Calculations on PbGeF$_6$ [R-3, no. 148] with DFT-r2SCAN yield an electron density-of-states effective mass of 0.76 m_e, an effective DOS N$_c$ (T = 300 K) of 1.7e+19 cm⁻³, an energy separation to the next conduction band of 2.01 eV, a hole effective mass m$_h$* of 7.7 m_e, a valence band DOS mass of 19 m_e and an effective DOS N$_v$ (T = 300 K) of 2.1e+21 cm⁻³.
With r²SCAN+rVV10, we obtain for BiSn3Te6 [P21/m] an atomic volume of 34.1 Å³ per atom.
Calculations on Ba2Sr2CaTi5O15 [Pm] with DFT-r2SCAN yield a mean atoms-in-molecules (AIM) basin volume for Ba of 20.2 Å3, a mean atoms-in-molecules (AIM) basin volume for Sr of 15.6 Å3, a mean atoms-in-molecules (AIM) basin volume for Ca of 12.4 Å3, a mean atoms-in-molecules (AIM) basin volume for Ti of 6.8 Å3 and a mean atoms-in-molecules (AIM) basin volume for O of 12.6 Å3.
Calculations on FrFeTe2 [Immm] with r²SCAN+rVV10 yield a closest Fe–Te contact distance of 2.55 Å and a closest Fr–Te contact distance of 3.75 Å.
With r²SCAN+rVV10, we obtain for the calcium tin selenide Ca$_2$Sn$_2$Se$_5$ [Cmc2$_1$, no. 36] a per-atom electron population of the occupied Sn(5s) states of 1.6, a VBM-referenced center of mass of the occupied Sn 5s partial DOS of -6.78 eV, a per-atom electron population of the occupied Sn(5p) states of 1.9, a per-atom electron population of the occupied Se(4p) states of 4.8 and a VBM-referenced center of mass of the occupied Se 4p partial DOS of -2.78 eV.
With DFT-r2SCAN, we obtain for Cs2CaPuO6 [Fm-3m] a closest Pu–O contact distance of 1.98 Å, a closest Ca–O contact distance of 2.44 Å and a closest Cs–O contact distance of 3.13 Å.
Calculations on the calcium chromium nitride Ca$_3$CrN$_3$ [P6$_3$/m, no. 176] with DFT-r2SCAN yield a bulk modulus B$_0$ of 76 GPa.
With DFT-r2SCAN, we obtain for the nickel zinc gallium boride Ni$_5$Zn$_2$GaB$_2$ [P4/mbm, no. 127] a DOS at the Fermi level of 0.40 per eV per atom.